BaSr5Ga6 [Cm] was studied in r2SCAN+SOC, where its E_mix (ref. BaGa and SrGa, both R-3m) equals 2.897 meV atom⁻¹.
Ba2SrGa3 [P-1] was studied in LDA (remark: doubtful: it includes the strain energy of another functional's geometry), where its E_mix (ref. BaGa and SrGa, both R-3m) equals 1.005 meV atom⁻¹.